- HfZrN2 (Pmmn), +1% biaxial strain in the (001) plane: SevenNet-0 (machine-learned potential) strain energy E$_{s}$ 3.188 meV atom⁻¹, direction-averaged in-plane stress σ$_{ip}$ (positive for tension) 4.217 GPa
- orthorhombic Ti$_{3}$Ba$_{4}$O$_{10}$ (Cmce), -0.75% [010] uniaxial strain: SevenNet-l3i5 (machine-learned potential) strain energy E$_{s}$ 0.427 meV atom⁻¹, uniaxial stress (tension positive) -1.261 GPa
- monoclinic VNbWSi$_{6}$ (P2), -2.4% [001] uniaxial strain, lateral dimensions fixed: SevenNet-l3i5 (machine-learned potential) strain energy E$_{s}$ 7.182 meV atom⁻¹, uniaxial stress (tension positive) -7.216 GPa
- monoclinic WSnNa$_{6}$O$_{8}$ (P2), (001) biaxial strain, ε = -1.2%: GGA-PBEsol strain energy E$_{s}$ 2.092 meV atom⁻¹, direction-averaged in-plane stress σ$_{ip}$ (positive for tension) -2.327 GPa
- trigonal ZnPbSSe (P3m1), +1.5% [0001] uniaxial strain: rev-vdW-DF2 strain energy E$_{s}$ 0.052 meV atom⁻¹, uniaxial stress (tension positive) 0.175 GPa
- monoclinic Mo$_{2}$W (C2/m), +1.8% [010]/[001] shear strain: PET-MAD-S 1.6 (machine-learned potential) strain energy E$_{s}$ 1.681 meV atom⁻¹, τ 1.893 GPa
- trigonal CrNbTa$_{2}$N$_{4}$ (P3m1), (0001) biaxial strain, ε = +2.4%: PET-MAD-S 1.6 (machine-learned potential) strain energy E$_{s}$ 11.32 meV atom⁻¹, direction-averaged in-plane stress σ$_{ip}$ (positive for tension) 5.173 GPa
- rhombohedral Ga$_{2}$AlInO$_{6}$ (R3), +2% [1-100] uniaxial strain: PET-MAD-S 1.6+D3(BJ) (machine-learned potential) strain energy E$_{s}$ 3.345 meV atom⁻¹, uniaxial stress (tension positive) 5.342 GPa
- trigonal Zn$_{2}$SSe (P3m1), (0001) biaxial strain, ε = +1%: MACE-MPA-0 (machine-learned potential) strain energy E$_{s}$ 1.747 meV atom⁻¹, direction-averaged in-plane stress σ$_{ip}$ (positive for tension) 1.254 GPa
- brookite TiO2 (Pbca), +3.6% shear strain between [010] and [001]: LDA strain energy E$_{s}$ 4.230 meV atom⁻¹, τ 3.600 GPa
- rhombohedral CoPdOS (R3m), +1.2% [0001] uniaxial strain: AM05 strain energy E$_{s}$ 2.251 meV atom⁻¹, uniaxial stress (tension positive) 4.558 GPa
- Sn2GeSi (P3m1), +1.5% biaxial strain in the (0001) plane, other dimensions held: PET-OMAD-S (machine-learned potential) strain energy E$_{s}$ 4.787 meV atom⁻¹, direction-averaged in-plane stress σ$_{ip}$ (positive for tension) 1.756 GPa
- trigonal TlAlPt$_{4}$P$_{3}$I$_{3}$ (P3m1), -1.5% [0001] uniaxial strain: GGA-PBE (remark: doubtful: it relaxed to a cell whose proportions differ from the given one's by over 8%) strain energy E$_{s}$ 0.061 meV atom⁻¹, uniaxial stress (tension positive) -0.185 GPa
- tetragonal ZrSiO$_{4}$ (I4$_{1}$/amd), (100) biaxial strain, ε = -1.5%: rigid-ion Morse (force field) strain energy E$_{s}$ 9.282 meV atom⁻¹, direction-averaged in-plane stress σ$_{ip}$ (positive for tension) -9.384 GPa
- gray selenium (Se), (10-10) biaxial strain, ε = +0.8%: r2SCAN+D4 strain energy E$_{s}$ 0.476 meV atom⁻¹, direction-averaged in-plane stress σ$_{ip}$ (positive for tension) 0.363 GPa
- 15R-ZnS (R3m), +0.5% uniaxial strain along [1-100]: GGA-PBE strain energy E$_{s}$ 0.097 meV atom⁻¹, uniaxial stress (tension positive) 0.441 GPa
- tetragonal HgZnI$_{4}$ (P-4m2), -1.6% [100] uniaxial strain: SevenNet-0+D3(BJ) (machine-learned potential) strain energy E$_{s}$ 0.755 meV atom⁻¹, uniaxial stress (tension positive) -0.392 GPa
- orthorhombic Hf$_{2}$CaO$_{5}$ (Cmcm), (001) biaxial strain, ε = +1.5%: LDA strain energy E$_{s}$ 5.916 meV atom⁻¹, direction-averaged in-plane stress σ$_{ip}$ (positive for tension) 4.717 GPa
- orthorhombic MoW (Cmme), (100) biaxial strain, ε = +2%: GGA-PBEsol (remark: doubtful) strain energy E$_{s}$ 19.56 meV atom⁻¹
- orthorhombic TiSiO$_{4}$ (Cmmm), (001) biaxial strain, ε = +2%: rigid-ion Morse (force field) strain energy E$_{s}$ 9.520 meV atom⁻¹, direction-averaged in-plane stress σ$_{ip}$ (positive for tension) 7.708 GPa
- tetragonal Zn$_{2}$AgCo (P4/mmm), (001) biaxial strain, ε = +1%: PET-MAD-S 1.6 (machine-learned potential) strain energy E$_{s}$ 0.427 meV atom⁻¹, direction-averaged in-plane stress σ$_{ip}$ (positive for tension) 0.491 GPa
- monoclinic MnSeTe (P2$_{1}$/c), +2.4% [001] uniaxial strain, lateral dimensions fixed: PET-OMat-S (machine-learned potential) strain energy E$_{s}$ 5.369 meV atom⁻¹, uniaxial stress (tension positive) 3.439 GPa
- SrCaHfAlO6 (F-43m), -4.5% biaxial strain in the (001) plane, other dimensions held: MACE-MPA-0 (machine-learned potential) strain energy E$_{s}$ 66.06 meV atom⁻¹, direction-averaged in-plane stress σ$_{ip}$ (positive for tension) -21.55 GPa
- monoclinic PdCoSi$_{2}$ (P2$_{1}$), (001) biaxial strain, ε = +0.8%: PET-OMat-S (machine-learned potential) strain energy E$_{s}$ 0.864 meV atom⁻¹, direction-averaged in-plane stress σ$_{ip}$ (positive for tension) 1.389 GPa
- tetragonal perovskite TiBaO$_{3}$, +1.6% [001] uniaxial strain, lateral dimensions fixed: rigid-ion Morse (force field) (remark: doubtful) strain energy E$_{s}$ 2.236 meV atom⁻¹, uniaxial stress (tension positive) 3.381 GPa
- trigonal RbCsCl$_{2}$ (P-3m1), (0001) biaxial strain, ε = +2%: LDA strain energy E$_{s}$ 2.328 meV atom⁻¹, direction-averaged in-plane stress σ$_{ip}$ (positive for tension) 0.530 GPa
- cubic AlSb, +3% [001] uniaxial strain, lateral dimensions fixed: SevenNet-0 (machine-learned potential) strain energy E$_{s}$ 5.656 meV atom⁻¹, uniaxial stress (tension positive) 1.960 GPa
- cubic perovskite BaLiF$_{3}$, +4.5% [110]/[001] shear strain: optB88-vdW strain energy E$_{s}$ 4.361 meV atom⁻¹, τ 2.309 GPa
- monoclinic SrCsCl$_{3}$ (Cm), +1.5% [100] uniaxial strain, lateral dimensions fixed: PET-OMAD-S+D3(BJ) (machine-learned potential) (remark: doubtful) strain energy E$_{s}$ 1.036 meV atom⁻¹, uniaxial stress (tension positive) 0.565 GPa
- rhombohedral ZnCdTe$_{2}$ (R3m), (0001) biaxial strain, ε = -2.25%: AM05 strain energy E$_{s}$ 9.783 meV atom⁻¹, direction-averaged in-plane stress σ$_{ip}$ (positive for tension) -1.940 GPa
- cubic SrB$_{6}$ (Pm-3m), -2.4% [110] uniaxial strain: PET-OMAD-S (machine-learned potential) strain energy E$_{s}$ 4.674 meV atom⁻¹, uniaxial stress (tension positive) -5.835 GPa
- hexagonal MoTaSe$_{2}$Te$_{2}$ (P-6m2), (0001) biaxial strain, ε = +3.6%: rev-vdW-DF2 (remark: doubtful) strain energy E$_{s}$ 21.50 meV atom⁻¹